Calculated properties

At the r2SCAN+D3(BJ) level, monoclinic Hf2TiS6 [C2/m, No. 12] (-2% biaxial strain in the (001) plane) (remark: doubtful) shows an electron band mass of 0.60 m₀.
At the mBJ level, chromatite (calcium chromate) (+1.5% biaxial strain in the (001) plane, other dimensions held) shows an electron band mass of 2.48 m₀.
According to LDA+U, orthorhombic Ba3ZrHf2O9 [Cmmm, No. 65] has an electron band mass of 0.45 m₀.
At the DFT (PBE) level, orthorhombic cesium tetrabromozincate (Cs2ZnBr4) [Pnma, No. 62] (+0.5% uniaxial strain along [010]) shows an electron band mass of 0.39 m₀.
At the RPBE level, rock-salt LiCl [Fm-3m] (at 6 GPa) shows an electron band mass of 0.42 m₀.
According to DFT (PBEsol), tetragonal Sr2Pb2ZrSnTi2O12 [I4mm, No. 107] (-1% biaxial strain in the (110) plane) (remark: doubtful) has an electron band mass of 0.71 m₀.
At the DFT (PBE) level, Pb2ZrSnO6 [Pmm2] shows an electron band mass of 0.45 m₀.
At the DFT (PBEsol) level, BaSrZr2O6 [Amm2] shows an electron band mass of 0.51 m₀.
At the PBE+D3(BJ) level, monoclinic CuSbBr2I2 [P2/m, No. 10] (at 1.5 GPa) (remark: doubtful: the gap is so narrow that the bands may be inverted) shows an electron band mass of 0.40 m₀.
According to DFT-LDA, tetragonal Cu2GaAlSe4 [I-4, No. 82] has an electron band mass of 0.06 m₀.
At the vdW-DF-C09 level, orthorhombic Ge3Pb5O8 [Imm2, No. 44] shows an electron band mass of 0.30 m₀.
According to DFT (PBEsol), monoclinic lithium metaborate has an electron band mass of 0.63 m₀.
According to PBE+D3(BJ), tetragonal LuScO2Cl2 [P4mm, No. 99] has an electron band mass of 1.89 m₀.
At the LDA+U level, Ba2TiPbO6 [Amm2] (-1.5% biaxial strain in the (001) plane) shows an electron band mass of 0.50 m₀.
According to DFT (PBE), tetragonal tungsten trioxide [P4/ncc, No. 130] (-1.5% biaxial strain in the (100) plane) (remark: doubtful) has an electron band mass of 0.27 m₀. Experiment gives unstrained WO3 (P21/c) an electron mass of 0.9 m_e (298 K, approximate value).
According to DFT (PBE), Pb2TiSnO6 [P4/mmm] has an electron band mass of 0.30 m₀.
At the GLLB-SC level, triclinic SnGeSi2O8 [P1, No. 1] shows an electron band mass of 0.76 m₀.
At the DFT (PBEsol) level, gamma-silicon nitride [Fd-3m, No. 227] (+1.6% biaxial strain in the (110) plane, other dimensions held) shows an electron band mass of 0.38 m₀. As measured, Si3N4 (amorphous) has an electron mass of 0.5 m_e (film, approximate value).
At the GLLB-SC level, a two-dimensional crystal of Ga2TeSe shows an electron band mass of 0.18 m₀.
According to DFT (PBE), orthorhombic Si3TiO8 [Cmmm, No. 65] has an electron band mass of 0.66 m₀.
According to LDA+SOC, orthorhombic Ge2N2O [Cmc21, No. 36] (-1.5% uniaxial strain along [001], other dimensions held) has an electron band mass of 0.33 m₀.
According to DFT (PBEsol), CdZn3S3Se [P3m1] has an electron band mass of 0.14 m₀.
At the DFT (PBEsol) level, tetragonal YAlGa2N4 [I-4, No. 82] (-1.6% uniaxial strain along [001]) shows an electron band mass of 0.25 m₀.
According to DFT (PBE), monoclinic Sr2HfZrO6 [P21/c, No. 14] (+2.4% biaxial strain in the (001) plane) has an electron band mass of 0.64 m₀.